[Ga(CH4N2O)(H2O)5]³⁺(aq), octahedral, singlet, ligand bound by 1 carbonyl O; ligand, in any protonation state: urea
functional: B3LYP-D4/C-PCM with no outer waters
highest harmonic wavenumber: 3789 cm-1

isolated neutral O–Ne atom pair, lowest state identified, spin-unrestricted SCF
functional: scalar-relativistic r2SCAN
net number of unpaired spins (0.7 Å apart): 0.00
net number of unpaired spins (0.8 Å apart): 0.00
net number of unpaired spins (0.9 Å apart): 0.00
net number of unpaired spins (1 Å apart): 0.00
net number of unpaired spins (1.1 Å apart): 0.00
net number of unpaired spins (1.2 Å apart): 0.00

model SiOCH: methylated a-SiO2, 2.8 Si-CH3 nm⁻², 1.4 OH nm⁻², reaction O-H* + SiH3(NiPr2) → O-SiH3* + HNiPr2 (SiH3(NiPr2) = (diisopropylamino)silane), 1.45 nm² surface unit cell
functional: r2SCAN+rVV10
remark: not checked against measurements; one patch of a glass that a learned potential made; the slab may have a lower form
reaction energy (from the separated reactants to the adsorbed products): -1.23 eV
reaction energy (from the separated reactants to the separated products): -0.83 eV
desorption energy of the gaseous product: 0.40 eV

a free-standing (-101) film of 8 cation layers cut from monoclinic (P21/c) Hf0.5Zr0.5O2, Hf and Zr in alternate planes, with 3 NH3 taken up on each face per 35 Å² cell
functional: r2SCAN+rVV10
remark: not checked against measurements
surface energy (mean of both faces, relative to the crystal and free NH3 at 0 K): 0.3 J/m2
energy relative to the bulk monoclinic (P21/c) phase and free NH3 at 0 K: 88.6 meV per cation
energy change from the bare film (per NH3 taken up, negative if favorable): -1.022 eV

dissociation of adsorbed SiI2 into adsorbed SiI and I on the Si-terminated (111) surface of C54-phase TiSi2 with 17.6 preadsorbed Si atoms per nm², 1.36 nm² surface supercell
functional: rev-vdW-DF2
remark: not checked against measurements; the surface itself rearranges; the layer rearranges into a lower form than its reference; the layer has a lower arrangement that the search missed; the search may have missed a lower arrangement of the layer
reaction energy (each species adsorbed separately): -0.51 eV

gas-phase EI fragmentation pathway POF + e⁻ → PO + F⁺ + 2e⁻
functional: ωB97M-V//ωB97X-D3(BJ)
remark: not checked against measurements
thermochemical threshold energy at 0 K: 23.11 eV

CH3CH(O)CH2NCH2* → CH3CH(O)CH2NCH* + H* step on the Ni-terminated δ-Ni2Si(100) slab (axes b < a < c)
functional: r2SCAN+rVV10//rev-vdW-DF2
remark: not checked against measurements
reaction energy (each species adsorbed separately): -0.01 eV

amorphous Si3N4 film surface with NH2 and NH site densities of 4.3 and 4.3 nm⁻², respectively, reaction N-H* + Hf(MeCp)2Me2 → N-Hf(MeCp)2Me* + CH4 (Hf(MeCp)2Me2 = dimethylbis(methylcyclopentadienyl)hafnium), 2.33 nm² surface unit cell
functional: r2SCAN+rVV10
remark: this method missed its lab check on barriers; its edge-sharing tetrahedra may be unusually reactive; one patch of a glass that a learned potential made; the slab has a lower form
activation barrier (from the adsorbed state): 1.01 eV
transition-state energy (relative to the separated reactants): 0.11 eV

isolated neutral He–Sc atom pair, pair energy minus the sum of the isolated-atom energies, lowest state found
functional: scalar-relativistic PBE0
remark: not checked against measurements
interaction energy (3.25 Å apart): 0.056 eV
interaction energy (3.5 Å apart): 0.030 eV

polar orthorhombic (Pca21) ZrO2 with Al on 6.25% of the cation sites and compensating vacancies on 1.56% of the O sites, (111) film at -1% biaxial strain, one quasi-random Zr30Al2O63 cell
functional: r²SCAN
remark: not checked against measurements; the polar phase is strongly distorted
lattice constant a: 5.265 Å
lattice constant b: 5.045 Å
lattice constant c: 5.063 Å

interstitial O2 in a-InGaZnO with In:Ga:Zn = 5:1:6, charge 0, as a triplet O2 molecule, with O bonded to Zn at 2.33 Å, and O bonded to In at 2.56 Å
functional: r²SCAN
remark: a learned potential made the glass
O-O bond length: 1.220 Å
highest harmonic wavenumber of the defect's atoms, with the host held: 1448 cm-1
mean Bader charge of that O: -0.11 e

polar orthorhombic (Pca21) ZrO2 with Si on 12.5% of the cation sites, with the dopants filling adjacent cation planes in turn, normal to the polar phase's a axis, stress-free, Zr28Si4O64 cell, single domain, axis 1 the long one and 3 along the polarization as counted from fluorite
functional: DFT-LDA
remark: not checked against measurements
elastic constant C44: 79 GPa
elastic constant C55: 67 GPa
elastic constant C66: 109 GPa

tBuCOOH adsorbed on bare monoclinic WO3(001), intact molecule, surface coverage 0.92 nm^-2
functional: ωB97M-V//r2SCAN+rVV10
adsorption energy (negative if bound): -1.53 eV

an isolated pair of neutral Rb and Xe atoms, lowest electronic state found, relative to the separate atoms
functional: scalar-relativistic MP2
remark: not checked against measurements
interaction energy (1.5 Å apart): 52.47 eV
interaction energy (1.6 Å apart): 39.11 eV
interaction energy (1.8 Å apart): 21.93 eV
interaction energy (2 Å apart): 12.25 eV
interaction energy (2.2 Å apart): 6.772 eV
interaction energy (2.4 Å apart): 3.693 eV

isolated neutral F–Co atom pair, lowest state found, a positive value means Co is the positive end of the dipole
functional: scalar-relativistic r2SCAN
dipole moment (0.9 Å apart): -2.73 D
dipole moment (1 Å apart): -1.76 D
dipole moment (1.1 Å apart): -0.65 D
dipole moment (1.2 Å apart): 0.43 D
dipole moment (1.3 Å apart): 1.43 D
dipole moment (1.4 Å apart): 2.11 D

isolated neutral N–Pt atom pair, lowest state identified, spin-unrestricted SCF
functional: scalar-relativistic r2SCAN
net number of unpaired spins (0.2 Å apart): 1
net number of unpaired spins (0.25 Å apart): 1
net number of unpaired spins (0.3 Å apart): 1
net number of unpaired spins (0.35 Å apart): 1
net number of unpaired spins (0.4 Å apart): 3
net number of unpaired spins (0.45 Å apart): 3